First-principles data

(100) tetragonal YPt2Cu surface (#139), 6.1 Å film | HSE (remark: doubtful: it includes the strain energy of another functional's geometry) | specific surface energy 1.54 J/m2